First-principles data

Mg3ZnS3Te (Pm)
functional: HSE06+BSE
median optical transition energy: 5.414 eV

CuCNSe (P63mc), on the lattice of CuCNS
functional: r2SCAN meta-GGA
median optical transition energy: 5.431 eV

In4Al2Sb3As3 (P-4m2), +1.2% biaxial strain in the (001) plane
functional: r2SCAN meta-GGA
median optical transition energy: 3.636 eV
energy relative to the unstrained structure: 2.069 meV atom⁻¹
avg. in-plane stress (+ = tension): 0.922 GPa

Zr2HfS2Se4 (P3m1), +1.5% biaxial strain in the (0001) plane, other dimensions held
functional: r²SCAN+rVV10
median optical transition energy: 3.882 eV
energy relative to the unstrained structure: 5.022 meV atom⁻¹
avg. in-plane stress (+ = tension): 2.204 GPa

RuO4 (C2/c), +1.5% uniaxial strain along [100]
functional: rev-vdW-DF2
median optical transition energy: 4.324 eV
energy relative to the unstrained structure: 0.019 meV atom⁻¹
applied uniaxial stress (σ > 0 for tension): 0.302 GPa

ZrSn4S4Se6 (P3m1)
functional: rev-vdW-DF2
median optical transition energy: 3.651 eV
hole eff. mass (directional harmonic avg.): 0.650 mₑ

P4Se2S3 (C2/c), on the lattice of As4Se2S3
functional: r²SCAN-L
median optical transition energy: 4.266 eV

Mg2Pb5S5Se2 (Cm), on the lattice of Mg2Cd5S5Se2
functional: r2SCAN meta-GGA
median optical transition energy: 3.732 eV

Mg2Zn2S2TeSe (Pm)
functional: HSE06+BSE
median optical transition energy: 5.362 eV

LiSeAsS (Cm), +1% biaxial strain in the (100) plane
functional: r2SCAN meta-GGA
median optical transition energy: 1.385 eV

HfSn3S6Se2 (P3m1)
functional: TM
median optical transition energy: 4.941 eV

YCsO2 (P63/mmc)
functional: GGA-PBEsol
median optical transition energy: 8.472 eV

O (P42/mnm), at 8 GPa
functional: sX-LDA
remark: doubtful: the result may have an error that comes from the set-up or the analysis
median optical transition energy: 19.58 eV

Mg3BN3 (P4/mmm)
functional: TASK
median optical transition energy: 9.247 eV

Cs6OTe2 (P-3m1), at 0.5 GPa
functional: GGA-PBEsol
median optical transition energy: 4.809 eV

Fr4AgBr3 (Cmmm)
functional: TASK
median optical transition energy: 10.84 eV

Ag3AlGa2S6 (P31m), P31m order with 67% unlike pairs
functional: HSE06 hybrid DFT
median optical transition energy: 6.306 eV

α-TeO2 (P41212)
functional: GGA-PBEsol
median optical transition energy: 5.529 eV

cubic GeTe (Fm-3m)
functional: r²SCAN+rVV10
median optical transition energy: 1.218 eV

LaBiO2Te (P21/m)
functional: r2SCAN meta-GGA
median optical transition energy: 4.516 eV

Sn3P4 (P-43m), +1.6% biaxial strain in the (111) plane
functional: HSE06+BSE
median optical transition energy: 3.640 eV

MgTe (F-43m)
functional: r2SCAN meta-GGA
median optical transition energy: 5.523 eV

cubic perovskite PbSnO3 (Pm-3m)
functional: G0W0+BSE
median optical transition energy: 6.051 eV

MgGa2Te4 (P-42m)
functional: r2SCAN meta-GGA
median optical transition energy: 4.530 eV

Ti4Rh4Sb3As (P-43m)
functional: GGA-PBEsol
median optical transition energy: 2.837 eV

YBiCu2Te4 (P2/m)
functional: WC
median optical transition energy: 2.716 eV

BaPbAl4Se4Te4 (C222), on the lattice of BaCaAl4Se4Te4
functional: r2SCAN meta-GGA
median optical transition energy: 5.012 eV

K2Cu2TiSe4 (C222)
functional: r2SCAN meta-GGA
median optical transition energy: 4.931 eV

CaHfS3 (R-3)
functional: GGA-PBEsol
median optical transition energy: 4.920 eV

CuNbO3 (P21/c), -0.8% biaxial strain in the (100) plane
functional: r2SCAN meta-GGA
median optical transition energy: 3.442 eV
energy relative to the unstrained structure: 0.840 meV atom⁻¹
avg. in-plane stress (+ = tension): -1.307 GPa

tausonite (SrTiO3), +4.5% shear strain between [001] and [110]
functional: r2SCAN meta-GGA
median optical transition energy: 6.194 eV
energy relative to the unstrained structure: 9.230 meV atom⁻¹
shear stress τ: 5.486 GPa

NaGaAsH (P63mc), on the lattice of NaGaPH
functional: r2SCAN meta-GGA
median optical transition energy: 4.844 eV